Calculated properties

compound & space group & case & theory & result \\
\hline
rhombohedral TmBiTe$_{3}$ & R3m, #160 & - & r2SCAN+U+rVV10 & incompressibility 31 GPa \\
orthorhombic HfTiN (100) surface & Cmmm, #65 & - & RPBE & E$_{ad}$ of O using RPBE -2.80 eV; RPBE-calculated adsorption energy E$_{ads}$ for CO -2.08 eV; energy of adsorption of O minus that of CO using the Hammer–Hansen–Nørskov revised PBE (RPBE) functional -0.71 eV \\
In2Ge2O7 & Fd-3m & neutral O vacancy, O-rich & r²SCAN & energy of formation 4.58 eV \\
GdNi2P2 & I4/mmm & - & r²SCAN & net spin moment 0.00 μB per atom \\